{"formula": "α-cristobalite SiO2(101) with 4.9 single silanols per nm²", "case": "band of the symmetric C-H stretch of CH2 bonded to two C (mixed with the C-H stretch of CH bonded to two C and Ir; the higher in wavenumber of 2 such; 2 modes per cell) at the reacting site after the step O-H* + Ir(EtCp)(cod) → O-Ir(cod)* + EtCpH (cod = 1,5-cyclooctadiene), 1.6 nm² cell", "xc": "PBEsol", "remark": "not checked against measurements; another conformer than in r2SCAN+rVV10; the product may have lower forms; rough, from few k-points", "IIR per cell (in-plane, x + y) [km/mol]": 12}